Simulation summary

In-Ga-O in the amorphous phase (In:Ga at. ratio 3:1), O atom (bonded to 4 In; to 3 In and 1 Ga without the defect; 3.07 Å from the defect) at an O vacancy holding one H (charge -1; as H on metal; the missing O was bonded to 4 In; nearest metals Ga at 1.6 Å, In at 2.2 Å, In at 2.3 Å, In at 2.6 Å and In at 3.7 Å) by r²SCAN (remark: such values missed their lab check; a learned potential made the glass; it may ionize in a larger cell; metals trap two of the electrons, and in HSE06 such forms are almost never as stable as charge +1; the sign means little, as η is near 1) → ¹⁷O C_Q -2.93 MHz, EFG asymmetry parameter η 0.99
reduced-density amorphous InGaZnO4 (ρ = 5.53 g cm⁻³), O atom (bonded to 2 In and 1 Ga; 3.90 Å from the defect) at interstitial H (charge -1; as a hydroxyl; nearest metals In at 2.5 Å, In at 2.7 Å, Zn at 2.7 Å, In at 2.7 Å and In at 2.9 Å) by r²SCAN (remark: such values missed their lab check; a learned potential made the glass; metals trap two of the electrons, and in HSE06 such forms are almost never as stable as charge +1; includes a lasting rearrangement of the glass) → ¹⁷O C_Q 4.81 MHz, EFG asymmetry parameter η 0.20